alpha-quartz BeF2; r²SCAN; density ρ 2.40 g/cm3; E_hull (compound itself excluded from the hull) -2038 meV per atom; crystal binding energy relative to isolated atoms 5.36 eV/atom; vs lab value: BeF2 (amorphous, glass): density 1.99 g/cm³; BeF2 (cristobalite): cohesive energy 4.94 eV per atom
PtLa2Ge [P21/m, #11]; r²SCAN; density ρ 8.46 g/cm3; E_hull (compound itself excluded from the hull) 36 meV per atom; crystal binding energy relative to isolated atoms 5.45 eV/atom; N(E_F) 0.31 per eV per atom
AuAsS [Pca21, #29]; r2SCAN+rVV10; density ρ 7.70 g/cm3; E_hull (compound itself excluded from the hull) 5 meV per atom; crystal binding energy relative to isolated atoms 3.42 eV/atom
MnAl2Si [P42nm]; r²SCAN; density ρ 3.85 g/cm3; E_hull (compound itself excluded from the hull) 132 meV per atom; crystal binding energy relative to isolated atoms 3.88 eV/atom
HfSiTe [P4/nmm, #129]; optB86b-vdW; density ρ 8.47 g/cm3; E_hull (compound itself excluded from the hull) -30 meV per atom; N(E_F) 0.22 per eV per atom; vs lab value: density 8.47 g/cm³ (calculated from lattice parameters)
scheelite-type RbTcO4 [I41/a]; r²SCAN; density ρ 3.67 g/cm3; E_hull (compound itself excluded from the hull) -154 meV per atom; crystal binding energy relative to isolated atoms 4.91 eV/atom
Zn4Rh3 [R-3, #148]; r²SCAN; density ρ 10.14 g/cm3; E_hull (compound itself excluded from the hull) -14 meV per atom; crystal binding energy relative to isolated atoms 3.62 eV/atom; N(E_F) 0.37 per eV per atom
IrFe2 [Cmcm, #63]; r²SCAN; density ρ 12.90 g/cm3; E_hull (compound itself excluded from the hull) 20 meV per atom; crystal binding energy relative to isolated atoms 5.64 eV/atom; N(E_F) 0.41 per eV per atom
Ni2SrP4 [Fddd, #70]; r²SCAN; density ρ 4.68 g/cm3; E_hull (compound itself excluded from the hull) -26 meV per atom; crystal binding energy relative to isolated atoms 4.25 eV/atom; N(E_F) 0.34 per eV per atom
Tc2Si [I4/mmm, #139]; r²SCAN; density ρ 9.41 g/cm3; E_hull (compound itself excluded from the hull) -47 meV per atom; crystal binding energy relative to isolated atoms 6.16 eV/atom; N(E_F) 0.46 per eV per atom
PtHo4Si3 [Pmm2, #25]; r²SCAN; density ρ 9.05 g/cm3; E_hull (compound itself excluded from the hull) 24 meV per atom; N(E_F) 0.51 per eV per atom
SnZnTl2Te4 [I-42m, #121]; r2SCAN+rVV10; density ρ 7.26 g/cm3; E_hull (compound itself excluded from the hull) -3 meV per atom; crystal binding energy relative to isolated atoms 2.86 eV/atom
GaZnAsS [R3m, #160]; r2SCAN+rVV10; density ρ 4.78 g/cm3; E_hull (compound itself excluded from the hull) 41 meV per atom; crystal binding energy relative to isolated atoms 3.38 eV/atom
CCl2F2 [Fdd2, #43]; r2SCAN+D4; density ρ 2.05 g/cm3; E_hull (compound itself excluded from the hull) 27 meV per atom
MnMgAg2O4 [P2/c, #13]; r²SCAN; density ρ 6.31 g/cm3; E_hull (compound itself excluded from the hull) -62 meV per atom; crystal binding energy relative to isolated atoms 4.41 eV/atom
In2S3 [R-3c, #167]; r²SCAN; density ρ 4.85 g/cm3; E_hull (compound itself excluded from the hull) 21 meV per atom; crystal binding energy relative to isolated atoms 3.48 eV/atom; vs lab value: In2S3 (I41/amd): cohesive energy 3.45 eV per atom (heats of formation); In2S3 (β, I41/amd): density 4.61 g/cm³
Fe2LaP2 [I4/mmm, #139]; r²SCAN; density ρ 6.15 g/cm3; E_hull (compound itself excluded from the hull) 7 meV per atom; crystal binding energy relative to isolated atoms 4.93 eV/atom; N(E_F) 0.42 per eV per atom
Hf5Sn3O [P63/mcm]; r²SCAN; density ρ 12.26 g/cm3; E_hull (compound itself excluded from the hull) 65 meV per atom; crystal binding energy relative to isolated atoms 5.87 eV/atom; N(E_F) 0.48 per eV per atom
Ir5FeMg2B2 [P4/mbm, #127]; r²SCAN; density ρ 14.07 g/cm3; E_hull (compound itself excluded from the hull) -52 meV per atom; crystal binding energy relative to isolated atoms 6.10 eV/atom; N(E_F) 0.27 per eV per atom
ZnLu2S4 [Pnma, #62]; r²SCAN; density ρ 5.68 g/cm3; E_hull (compound itself excluded from the hull) 12 meV per atom; crystal binding energy relative to isolated atoms 5.06 eV/atom
FeZnF4 [P2/c, #13]; r2SCAN+U; density ρ 4.64 g/cm3; E_hull (compound itself excluded from the hull) 15 meV per atom
LiBa2Pd [P63/mmc]; vdW-DF3-opt2; density ρ 4.48 g/cm3; E_hull (compound itself excluded from the hull) 24 meV per atom; N(E_F) 1.23 per eV per atom
K2GeF6 [P-3m1, #164]; r²SCAN; density ρ 3.50 g/cm3; E_hull (compound itself excluded from the hull) -67 meV per atom; crystal binding energy relative to isolated atoms 4.21 eV/atom; vs lab value: density 3.32 g/cm³
Ga4LaCa2 [Immm, #71]; r²SCAN; density ρ 4.66 g/cm3; E_hull (compound itself excluded from the hull) -1 meV per atom; crystal binding energy relative to isolated atoms 3.44 eV/atom; N(E_F) 0.50 per eV per atom